monolayer CuInP₂S₆ in the CuInP₂S₆-type structure, -1% equibiaxial strain, geometry optimization from a polar initial guess, dipole moment upward by LDA (remark: the same calculation in r2SCAN+rVV10 missed its lab check) -> height of the mobile cation above the layer's middle 1.376 Å